Simulation summary

Task: estimate the rev-vdW-DF2 result for a neutral V_W center (site 2 of 2) in monoclinic TaW2MoSe8 (Cm) (24-atom cell).
Answer: average DOS within approximately ±0.4 eV of the Fermi level 0.252 states/eV per atom